## RbCrI3 (space group C2/m), (100) surface, 20.4 Å film
HSE12 results
remark: doubtful: it includes the strain energy of another functional's geometry
surface formation energy: 0.07 J m-2

## Sr2PtZn (space group Amm2), (010) surface, 8.9 Å film
HSE06 results
remark: doubtful
D(E) averaged from about 0.2 eV below to about 0.2 eV above EF: 0.371 states/eV per atom

## ZrVCN (space group R-3m), neutral Zr_{V} defect, 32 atoms per supercell, pure elements as reference
r²SCAN+SOC results
formation energy E_f: -1.68 eV

## AgLaCs2I6, film with its surfaces parallel to the (10-10) planes, thickness t ≈ 7 Å
HSE06 results
calculated bandgap energy: 3.48 eV

## FeNaF3 (space group Pnma), (100)-oriented surface, 8.5 Å thick film
r2SCAN results
electron affinity: 2.79 eV

## AgPd5P (space group P4/mmm), In_{Ag} defect, site fraction 1/4
r2SCAN results
cell parameter a: 3.930 Å
length of lattice vector c: 6.953 Å
average distance from the impurity site to the 12 nearest atoms: 2.833 Å
volumetric strain based on volume per atom: 0.397 %

## Co7Ti4Ge6 (space group Im-3m), Ni_{Ti} defect, 25% Ni-doped
r²SCAN+SOC results
D(E) averaged from about 0.4 eV below to about 0.4 eV above EF: 0.551 states/eV per atom

## Fe2LaPN (space group Cmcm)
PBEsol+DMFT results
maximum dynamically screened moment of a d shell in the paramagnetic state: 0.598 μ_B
largest unscreened (instantaneous) d-shell local moment: 1.927 μ_B
mass enhancement factor: 1.713